| crystal | space group | system | theory | remark | result |
|---|---|---|---|---|---|
| MgCdSn₂O₆ | R3 | - | r²SCAN | - | hole effective mass mh* harmonically averaged over directions 2.188 m_0 |
| GeSiP₂ | P3m1 | - | GLLB-SC | - | hole effective mass mh* harmonically averaged over directions 0.509 m_0 |
| ZrSiO4 | F-43m | - | WC | doubtful | hole effective mass mh* harmonically averaged over directions 2.075 m_0 |
| AgGaSeS | I2₁2₁2₁ | -2% biaxial strain in the (001) plane | DFT-LDA | - | hole effective mass mh* harmonically averaged over directions 0.225 m_0; energy relative to the unstrained structure 3.906 meV atom⁻¹; mean in-plane stress σ∥ (positive = tensile) -1.433 GPa |
| Sn4GeSiO8 | P3m1 | - | GGA-PBE | - | hole effective mass mh* harmonically averaged over directions 0.966 m_0 |
| In₃AlO₆ | R3 | +0.8% biaxial strain in the (0001) plane | GGA-PBEsol | doubtful | hole effective mass mh* harmonically averaged over directions 2.497 m_0 |
| Pb₂ZrTiO₆ | I4/m | +1.5% biaxial strain in the (001) plane | DFT-LDA | - | hole effective mass mh* harmonically averaged over directions 0.605 m_0; energy relative to the unstrained structure 5.124 meV atom⁻¹; mean in-plane stress σ∥ (positive = tensile) 4.523 GPa |
| GaPO₄ | I4̄ | +2.4% uniaxial strain along [110] | rSCAN | doubtful | hole effective mass mh* harmonically averaged over directions 4.835 m_0 |
| SrCaTe₂ | R3̄m | - | DFT-LDA | - | hole effective mass mh* harmonically averaged over directions 0.298 m_0 |
| SnGe₃Si₂N₈ | Pm | +1.6% uniaxial strain along [100] | mBJ | doubtful | hole effective mass mh* harmonically averaged over directions 2.027 m_0 |
| LaSbIn₂O₆ | P3̄m1 | - | GGA-PBEsol | - | hole effective mass mh* harmonically averaged over directions 1.614 m_0 |
| CdMnTe₂ | Cm | +3% uniaxial strain along [100], other dimensions held | GGA-PBEsol | doubtful | hole effective mass mh* harmonically averaged over directions 0.364 m_0; energy relative to the unstrained structure 4.951 meV atom⁻¹ |
| CdInAlO₄ | Imma | - | optB86b-vdW | doubtful | hole effective mass mh* harmonically averaged over directions 1.414 m_0 |
| HfZr₄O₁₀ | I4/m | - | DFT-LDA | doubtful | hole effective mass mh* harmonically averaged over directions 0.709 m_0 |
| HfSiC₂ | P3m1 | -1.5% biaxial strain in the (11-20) plane | GGA-PBE | doubtful | hole effective mass mh* harmonically averaged over directions 0.928 m_0 |
| Sr₂OCl₂ | Cmmm | - | WC | doubtful | hole effective mass mh* harmonically averaged over directions 1.880 m_0 |